When SnIrY (space group P-62m) is calculated with DFT (r2SCAN), the formation energy is -0.91 eV/atom.
When VNbTl<sub>2</sub>O<sub>6</sub> (space group Imm2) is calculated with DFT (r2SCAN), the formation energy is -2.13 eV/atom.